Crystal	Case	Functional	Remark	Result
the reaction SiBr2CH3* → SiBrCH3* + Br* on Si-terminated ZrSi2(021) (axes c < a < b)	-	rev-vdW-DF2	the saddle has no imaginary mode on a rigid slab; further bonds break past the saddle	Si-Br distance in the transition state (breaking bond) 2.64 Å; net Bader charge on the adsorbate in the transition state -0.61 e; zero-point correction to the forward barrier -0.03 eV
splitting of adsorbed SiBr2 into adsorbed SiBr and one bromine adatom on Si-terminated NbSi2(10-12) with silicon predeposited at an areal density of 15.6 atoms/nm²	1.53 nm² surface supercell	rev-vdW-DF2	the layer has a lower arrangement that the search missed; the surface itself rearranges; the layer is metastable	Si-Br distance in the transition state (breaking bond) 2.98 Å; magnitude of the transition state's imaginary frequency (rigid slab) 104 cm-1; net Bader charge on the adsorbate in the transition state -0.57 e; zero-point correction to the forward barrier -0.02 eV
SiBrN(CH3)2(ads) → SiN(CH3)2(ads) + Br(ads) on Si-terminated Mo5Si3(110)	-	rev-vdW-DF2	-	Si-Br distance in the transition state (breaking bond) 2.90 Å; magnitude of the transition state's imaginary frequency (rigid slab) 78 cm-1; net Bader charge on the adsorbate in the transition state -0.34 e; zero-point correction to the forward barrier 0.00 eV